First-principles data

We ran rev-vdW-DF2 on BaPdZn2Ge (Imm2) (at 2 GPa) and found that its volume is 21.3 Å³/atom.
We ran r²SCAN+SOC on RuCuAl (#164) and found that its volume is 12.8 Å³/atom.
When MgGaP (#129) is calculated with PBEsol, the volume is 19.0 Å³/atom.
We ran LDA on Sc2SbTe (#123) and found that its volume is 23.7 Å³/atom.
We ran r²SCAN on Ta2TiSi2C5 (P3m1) (-1.5% biaxial strain in the (11-20) plane) and found that its volume is 12.2 Å³/atom.
We ran HSE06 on NiPt5Fe2 (#139) and found that its volume is 14.3 Å³/atom.
When Ba2SrAs2 (#164) is calculated with HSE06, the volume is 36.5 Å³/atom.
When PbGe8Si3 (P3m1) is calculated with PBEsol, the volume is 23.3 Å³/atom.
When YHSe2 (#11) is calculated with LDA, the volume is 22.3 Å³/atom.
When W2Cu3Zn (P4/mmm) is calculated with LDA, the volume is 12.7 Å³/atom.
We ran r²SCAN+SOC on La2Sc4InGa5 (I4/mmm) and found that its volume is 21.8 Å³/atom.
We ran PBEsol on AgPt (#129) and found that its volume is 15.7 Å³/atom.
When double perovskite K2LiAlH6 (at a pressure of 4.5 GPa) is calculated with PET-OMat-S (machine-learned potential), the volume is 10.6 Å³/atom.
We ran optPBE-vdW on Ta5In3 (#65) and found that its volume is 19.4 Å³/atom.
We ran LDA on Zn5S3Te2 (#5) (-3% uniaxial deformation along [010]) and found that its volume is 21.6 Å³/atom.
We ran SevenNet-l3i5+D3(BJ) (machine-learned potential) on Rb3Na2I5 (#71) and found that its volume is 40.2 Å³/atom.